Computed values

formula; space group; system; functional; effective mass of electrons [m_e]
HfZr3O8; P-4m2; strained +1.8% in shear between [110] and [001]; PBEsol; 0.82
ScInSiGeO7; P1; +2.4% (001) biaxial strain, out-of-plane dimension fixed; r²SCAN+D3(BJ)-ATM; 0.44